Simulation summary

crystal	system	functional	remark	C_Q (e²qQ/h) of ¹⁷O [MHz]
a-InGaZnO4 obtained at a quenching rate of 3 K ps⁻¹	O atom (bonded to 2 In and 2 Zn; 3.62 Å from the defect) at an O vacancy (charge 0; the missing O was bonded to 3 In; nearest metals In at 1.7 Å, In at 2.1 Å, In at 2.4 Å, Ga at 2.9 Å and Ga at 3.5 Å)	LAK on r²SCAN geometries	such values missed their lab check; a learned potential made the glass; the sign means little, as η is near 1	2.51